Simulation summary

Crystal  Symmetry  Case  Theory  Remark  Result
HfSiO4  I41/amd  Ge on Hf's site, in its lowest form at each charge  hybrid DFT (HSE06)  the supercell may bias an open shell's anisotropy; not checked against measurements  lowest eigenvalue of the elastic dipole tensor in charge state +1, with the Fermi level at the VBM (positive for lattice expansion) -16.3 eV; elastic dipole P_mid (intermediate eigenvalue, positive for outward expansion of the crystal), charge +1, E_F = VBM -12.1 eV; P_1 in the +1 charge state for E_F = E_v (elastic dipole principal values ordered P_1 ≥ P_2 ≥ P_3, positive for dilatation of the crystal) 2.1 eV
the gas-phase reaction P(NHMe)3 → P(NHMe)2 + NHMe  -  -  a collision-limit estimate on CCSD(T)//PBE0-D3(BJ)  not checked against measurements  log10 of an upper bound on the high-pressure rate constant in s⁻¹ at 200 °C -15.7; log10 of an upper bound on the high-pressure rate constant in s⁻¹ at 300 °C -9.5; log10 of an upper bound on the high-pressure rate constant in s⁻¹ at 400 °C -5.2